Crystal  Space group  System  Functional  Remark  Result  measured
WS3  P6/mmm  -  rSCAN  -  mean density of states in a window of roughly ±0.4 eV centred on EF 0.502 states/eV per atom  -
LaMg2Ni9  R-3m  -  GGA-PBEsol  doubtful  net magnetic moment μ 0.16 μB/atom  -
AlN  -  uniaxially strained by -4.5% along [11-20], zero transverse strain  GGA-PBE  -  computed direct gap Eg,dir 4.369 eV  unstrained AlN (hexagonal, P63mc): band gap = 6.0 eV
GeSi7  Amm2  +0.5% uniaxial strain along [001]  HSE  -  computed direct gap Eg,dir 1.341 eV  -
ordered Sn0.5Si0.5C  R3m  -  GGA-PBEsol  -  electron effective mass 0.31 mₑ  -
Ag2CdGeSe4  I-42m  -  GGA-PBE  without LO-TO splitting  ω_max(Γ) 249 cm⁻¹  -
MnFeCo2Ni4  Pmm2  -1% uniaxial strain along [100]  GGA-PBE  -  maximum first-shell Co–neighbour separation r_max 2.547 Å; average Poisson strain 0.351 %  -
InN5Sc2Y2  I4/mmm  -  GGA-PBEsol  -  lattice parameter a 3.325 Å; unit-cell parameter c 23.19 Å; theoretical density 5.863 g/cm³; nearest-neighbor distance averaged over all atoms 2.263 Å; shortest Y nearest-neighbour distance 2.298 Å; maximum first-shell Y–neighbour separation r_max 2.516 Å  -
AuS2Sb  C2/c  at the lattice parameters of AgSbS2  GGA-PBE  -  hole conductivity effective mass (directional harmonic mean) 0.418 mₑ  -
NbS5Ta  Cm  -  HSE06@PBE  -  computed bandgap energy 1.22 eV  -
Ag5In4Sn  Cm  +1% biaxial strain in the (010) plane  r²SCAN  doubtful  strain energy per atom 0.976 meV/atom  -
InPb3  Fm-3m  -  PET-OMat-S (machine-learned potential)  without LO-TO splitting  ω_max(Γ) 64 cm⁻¹  -